Zn7Fe22O40 [Cm] by r2SCAN+U → largest atomic moment 4.00 μB, magnetisation 0.47 T, lead of parallel spins over the best other order -102 meV per magnetic atom
MoTc2B2 [C2/m], (112) face by PBEsol → work function 4.98 eV
Sm2MgSnO6 [P21/c] by r2SCAN (remark: 4f moments left out) → net moment 0.00 μB/atom
Li2Ca3LaNi2N4 [P-4] by r2SCAN → energy of formation -0.80 eV/atom